First-principles data

tantalum(IV) telluride [R3̄m, no. 166] (uniaxial strain ε = +1.5% along [112̄0]) was studied in PBE+D3(BJ), where its lowest optical phonon frequency at Γ (imaginary shown as negative) equals 110.2 cm⁻¹.
Within SevenNet-l3i5 (machine-learned potential), ZrSeS [P2₁3, no. 198] is found to have a lowest optical phonon frequency at Γ (imaginary shown as negative) of -116.9 cm⁻¹.
Within DFT-PBEsol, TaGe2 [I4/mmm] is found to have a lowest optical phonon frequency at Γ (imaginary shown as negative) of 166.8 cm⁻¹.
Within WC, stannite-type copper zinc tin selenide is found to have a lowest optical phonon frequency at Γ (imaginary shown as negative) of 52.80 cm⁻¹.
BiSbSe₂Te [R3m, no. 160] was studied in DFT (LDA), where its lowest optical phonon frequency at Γ (imaginary shown as negative) equals 52.38 cm⁻¹.
Within DFT-PBE, SnPbSSe [R3m, no. 160] is found to have a lowest optical phonon frequency at Γ (imaginary shown as negative) of 29.64 cm⁻¹.
Within DFT-PBE, InGaCdO4 [R3m] (on the lattice of InGaZnO4) is found to have a lowest optical phonon frequency at Γ (imaginary shown as negative) of 52.46 cm⁻¹.
Co2PtNi [Cmmm] was studied in MACE-MPA-0 (machine-learned potential), where its lowest optical phonon frequency at Γ (imaginary shown as negative) equals 64.30 cm⁻¹.